DFT results

At the LDA level, intermetallic Ag$_{12}$NiIn$_{3}$ [P4/mmm] (+2.4% strain applied along the [001] axis) shows an average DOS within approximately ±0.4 eV of the Fermi level of 0.379 states/eV per atom. According to HSE06, TiNbC (titanium niobium carbide) [P$\bar{3}$m1] (P$\bar{3}$m1-type order, 12% pairs of dissimilar atoms) has an average DOS within approximately ±0.4 eV of the Fermi level of 0.475 states/eV per atom. According to HISS, lanthanum hexaboride [Pm$\bar{3}$m] has an average DOS within approximately ±0.4 eV of the Fermi level of 0.106 states/eV per atom. At the LAK level, Ga$_{2}$AlN$_{2}$P [P6$_{3}$mc] (-4.5% strain applied along the [1$\bar{1}$00] axis) shows an average DOS within approximately ±0.4 eV of the Fermi level of 0.044 states/eV per atom. According to BLYP, intermetallic LaPdSn$_{4}$ [Cmcm] has an average DOS within approximately ±0.4 eV of the Fermi level of 0.492 states/eV per atom. According to HSE06, IrGe4 [P3121] (+1% uniaxial strain along [11-20]) has an average DOS within approximately ±0.4 eV of the Fermi level of 0.159 states/eV per atom, a strain energy E$_{s}$ of 0.813 meV atom⁻¹ and a longitudinal stress in uniaxial tension (+) or compression (−) of 1.548 GPa. According to HSEsol, Pt$_{2}$CoPdNi$_{4}$Si$_{4}$ [Amm2] has an average DOS within approximately ±0.4 eV of the Fermi level of 0.211 states/eV per atom. At the PBEsol level, ordered In$_{0.625}$Ga$_{0.375}$As [C2/m] (remark: doubtful) shows an average DOS within approximately ±0.4 eV of the Fermi level of 0.489 states/eV per atom. At the LDA level, HfNbCS [P-6m2] shows an average DOS within approximately ±0.4 eV of the Fermi level of 0.343 states/eV per atom. According to HSEsol, intermetallic Pt$_{6}$Mn$_{5}$Fe [C2/m] (remark: not the ground state) has an average DOS within approximately ±0.4 eV of the Fermi level of 0.311 states/eV per atom, a spin polarization near E$_{F}$ of -18.63 % and a largest local spin magnetic moment μ$_{spin}$ of 4.236 Bohr magnetons. At the TASK level, Zr$_{4}$Si$_{4}$Te$_{2}$SeS [Ama2] shows an average DOS within approximately ±0.4 eV of the Fermi level of 0.152 states/eV per atom. According to HISS, V2Mn4GeSi [P4/mmm] (P4/mmm order with 33% unlike pairs) has an average DOS within approximately ±0.4 eV of the Fermi level of 0.525 states/eV per atom. At the HSE06 level, Y$_{2}$NiPdAs$_{2}$ (yttrium nickel palladium arsenide) [Pmc2$_{1}$] (+1.6% uniaxial deformation along [010], cell otherwise fixed) shows an average DOS within approximately ±0.4 eV of the Fermi level of 0.245 states/eV per atom. According to r2SCAN, intermetallic ZrIrCuAl [P4$_{2}$/mmc] has an average DOS within approximately ±0.4 eV of the Fermi level of 0.447 states/eV per atom and a total-energy difference E − E(ordered F$\bar{4}$3m) of 88.07 meV atom⁻¹. At the HSE06 level, Al$_{5}$Ga$_{3}$P$_{4}$As$_{4}$ [P1] (-1.5% strain applied along the [100] axis) shows an average DOS within approximately ±0.4 eV of the Fermi level of 0.203 states/eV per atom, a strain energy E$_{s}$ of 0.748 meV atom⁻¹ and a longitudinal stress in uniaxial tension (+) or compression (−) of -0.961 GPa. According to PBEsol, intermetallic Ta$_{2}$TiNb$_{12}$ [I4/m] (-2.25% strain applied along the [001] axis) has an average DOS within approximately ±0.4 eV of the Fermi level of 1.395 states/eV per atom, a strain energy E$_{s}$ of 4.583 meV atom⁻¹ and a longitudinal stress in uniaxial tension (+) or compression (−) of -3.683 GPa.